α-cristobalite SiO2(101) with 4.9 single silanols per nm², after adsorbing 4.9 HF per nm², 1.63 nm² cell by HSE06//r²SCAN+rVV10 → valence band maximum of the slab relative to vacuum -8.99 eV, conduction band minimum of the slab relative to vacuum -2.05 eV
otherwise Cl-terminated Si(001)-(2×1), reaction SbH3(g) → SbH2* + H* (dissociative adsorption) at the two atoms of one dimer (bare Si and bare Si), cell area 2.36 nm² by r²SCAN+rVV10 (remark: its k-points omit Γ, so the gap may be too wide) → pre-reaction HOMO level of the slab relative to E_vac -6.06 eV, slab ε_LUMO referenced to the vacuum level (before reaction) -4.90 eV
amorphous Si3N4 with 4.3 F and 4.3 NH per nm², etch step (*N)SiF3 + FNO(g) → *N(NO) + SiF4(g) (FNO breaking the last Si-N back bond; once the site has reacted with 2 HF), at the Si that starts bonded to F at 1.57, F at 1.58, F at 1.58 and N at 1.67 Å, whose 1.67 Å bond breaks, 1.16 nm² cell by r²SCAN+rVV10 (remark: one patch of a glass that a learned potential made; one site of one small amorphous model; the surface is metastable, as it has a lower form) → E_HOMO (slab, before reaction, vs. vacuum) -6.19 eV, position of the slab's lowest empty level prior to reaction, with the vacuum level set to zero -1.97 eV
(2×1) Si₀.₅Ge₀.₅(100) with one hydrogen atom chemisorbed on each atom of the surface dimers, etch step (*Ge)2(*SiH)GeH + OH(g) → (*Ge)2(*SiH)Ge• + H2O(g) (OH• taking H), cell area 1.22 nm² by r²SCAN+rVV10 (remark: its k-points omit Γ, so the gap may be too wide; one random arrangement of the alloy) → E_HOMO (slab, before reaction, vs. vacuum) -5.06 eV, position of the slab's lowest empty level prior to reaction, with the vacuum level set to zero -3.38 eV
initially bare monoclinic HfO2(-111), after adsorbing 5.3 HF per nm², 1.31 nm² cell by r²SCAN+rVV10 (remark: a rebuilt layer, which a real surface needn't reach) → valence band maximum of the slab relative to vacuum -6.81 eV, conduction band minimum of the slab relative to vacuum -2.37 eV
H/Ge(100)-(2×1) with H-Ge-Ge-H dimers, etch step (*Ge)2(*GeH)GeH + CF2(g) → (*Ge)(*GeH)GeH-CF2-*Ge (CF2 inserting into the Ge-Ge back bond), cell area 1.28 nm² by r²SCAN+rVV10 (remark: its k-points omit Γ, so the gap may be too wide) → E_HOMO (slab, before reaction, vs. vacuum) -4.93 eV, position of the slab's lowest empty level prior to reaction, with the vacuum level set to zero -3.54 eV
amorphous Al₂O₃ with 7.2×10¹⁴ OH/cm², inhibitor layer of (dimethylamino)dimethyl(3,3,3-trifluoropropyl)silane (bound by SiMe2(C2H4CF3)(NMe2) + H* → SiC5H10F3* + C2H7N), A = 1.11 nm², θ = 0.9 molecules nm⁻² by r²SCAN+rVV10 (remark: one patch of a glass that a learned potential made; the slab has a lower form) → highest occupied level of the slab relative to vacuum -6.52 eV, conduction band minimum of the slab relative to vacuum -1.88 eV
H-covered AlN(0001)-2×2 with N adatoms, neutral In atom on Al's site, 1.00 nm² cell by r²SCAN+rVV10 (remark: its k-points omit Γ, so the gap may be too wide) → highest occupied level of the slab (with In in the top atomic layer (a covered site), relative to vacuum) -6.16 eV, lowest unoccupied level of the slab (with In in the top atomic layer (a covered site), relative to vacuum) -1.98 eV, highest occupied level of the slab (with In in the top atomic layer (a site that bears an adatom), relative to vacuum) -6.03 eV, lowest unoccupied level of the slab (with In in the top atomic layer (a site that bears an adatom), relative to vacuum) -2.54 eV
otherwise H-terminated 4H-SiC(0001̄), reaction H(g) + CH3* → CH4(g) (abstraction by a radical) at a surface C atom, adsorbate on an adjacent C: H, cell area: 0.98 nm² by r²SCAN+rVV10 (remark: its k-points omit Γ, so the gap may be too wide) → pre-reaction HOMO level of the slab relative to E_vac -4.23 eV, slab ε_LUMO referenced to the vacuum level (before reaction) -1.01 eV, highest occupied level of the slab relative to the vacuum level after the reaction and removal of any gaseous product -4.28 eV
hydroxylated monoclinic ZrO2(-111), with 2.3 terminal OH, 2.3 bridging OH and 2.3 H2O per nm², etch step *Zr + *OH + HBr(g) → *Zr-Br + H2O(g) (HBr turning OH into H2O), cell area 1.33 nm² by r²SCAN+rVV10 → E_HOMO (slab, before reaction, vs. vacuum) -6.65 eV, position of the slab's lowest empty level prior to reaction, with the vacuum level set to zero -2.17 eV, highest occupied energy level of the slab relative to vacuum after the reaction step and removal of any gaseous product -6.61 eV, lowest unoccupied eigenvalue of the reacted slab, referenced to the vacuum level, with no gas-phase products present -2.47 eV
clean (112̄0) surface of AlN, reaction GaCl(g) → GaCl* (adsorption of a growth species), cell area 1.07 nm² by r²SCAN+rVV10 (remark: its k-points omit Γ, so the gap may be too wide) → highest occupied level of the slab (before adsorption, relative to vacuum) -6.07 eV, lowest unoccupied level of the slab (before adsorption, relative to vacuum) -2.03 eV, highest occupied level of the slab (with the molecule adsorbed, relative to vacuum) -5.80 eV, lowest unoccupied level of the slab (with the molecule adsorbed, relative to vacuum) -2.89 eV